Simulation summary

We ran r²SCAN on the recoil ejection of HfCl from the surface of a-HfO2 carrying 6.7 OH nm⁻², 6.7 nm⁻² of which were then replaced by Cl (kick along the outward normal to the group HfCl as a whole with ligands that it shared with its neighbours, which has 3 Hf-O, 3 Hf-Cl and 1 Cl-Hf bonds to the surface and whose Hf lies 3.66 Å below the highest atom, 1.19 nm² cell at 0 K) (remark: a learned potential made the glass) and found that its mean length of its Hf–O bonds with the surface prior to the kick is 1.99 Å, its mean length of its Hf–Cl bonds with the surface prior to the kick is 2.76 Å, its interatomic distance in the Cl–Hf bond to the surface before momentum transfer is 2.69 Å, its r(Hf–Cl) within the group, before the kick is 2.55 Å, its total Bader charge of the group before recoil is 1.85 e and its QTAIM charge of the kicked Hf atom prior to the kick is 2.51 e.